Computed values

InP0.489Sb0.511 (F-43m), random alloy | r²SCAN+rVV10 | mixing energy: 36.6 meV/atom | interaction parameter: 0.293 eV per shared site | density: 5.35 g/cm³ | volume above Vegard's law: -0.4 %
CdTeSe (Se fraction 0.514) (F-43m), random-alloy phase | r²SCAN+rVV10 | mixing energy: 9.9 meV/atom | interaction parameter: 0.080 eV per shared site | density: 5.71 g/cm³ | volume above Vegard's law: -0.2 %
Ta0.25Mo0.75 (Im-3m), random-alloy phase | DFT-r2SCAN | mixing energy: -106.4 meV/atom | interaction parameter: -0.567 eV per shared site | density: 12.05 g/cm³ | volume above Vegard's law: -0.4 %
Ti0.75Fe2.25AlC (Pm-3m), random alloy | DFT-r2SCAN | mixing energy: 33.1 meV/atom | interaction parameter: 0.294 eV per shared site | density: 5.55 g/cm³ | volume above Vegard's law: 0.9 %